[r²SCAN+rVV10] orthorhombic Pb3O4(100) grown on cubic Mg3P2(110): work of separation = 1.44 J/m2, shortest nearest-neighbour distance across the interface = 1.69 Å, interface dipole potential = -0.09 eV
[dielectric-dependent PBE0] amorphous Si0.7Al0.3O1.85 on GaN (remark: a learned potential made the glass): calculated forbidden gap width of the dielectric = 8.938 eV
[r²SCAN+rVV10] monolayer MoSe2 on NbS2: energy per unit area to separate the interface into unrelaxed slabs = 0.372 J/m2, monolayer–substrate separation = 3.156 Å, work function Φ of the contact = 6.294 eV, sheet-induced vacuum level shift = -0.714 eV
[r²SCAN+rVV10] P42/nmc ZrO2(100) on Pnma ScAlO3(001): work of separation = 2.15 J/m2, shortest nearest-neighbour distance across the interface = 2.04 Å, interface dipole potential = -0.92 eV
[HSE06+SOC] InSb0.875As0.125–Ga0.4375In0.5625Sb heterointerface on Ga0.4375In0.5625Sb(110) (remark: a layer has next to no gap): conduction band offset ΔE_c (positive if lower in InSb0.875As0.125) = 0.059 eV, calculated E_g(Ga0.4375In0.5625Sb) = 0.176 eV
[r2SCAN meta-GGA] CoSi2(001)/Si0.5Ge0.5(001) interface with Sn substituted for Ge or Si, 1.62×10¹⁴/cm² (remark: an idealized interface; this method failed its lab check): Schottky barrier height for electrons, φ_Bn = 0.40 eV, Schottky barrier height for holes = 0.20 eV
[r²SCAN+rVV10 with HSE06 band edges] bilayer with HfSeS on top of WTeSe (remark: this method failed a lab check: barrier for holes): valence band offset ΔE_v (positive if lower in HfSeS) = 0.712 eV
[r2SCAN meta-GGA] amorphous SiO2 with a Ca3W metal gate (remark: a learned potential made the glass): effective work function = 2.920 eV, work function Φ of the detached electrode = 2.736 eV